DFT results

DFT-r2SCAN gives the (111) surface of Fe5Ta3O15 in C2/c an ionization energy of 6.48 eV. r2SCAN+rVV10 gives the (10-3) surface of CuPd2F6 in P21/c an ionization energy of 6.62 eV.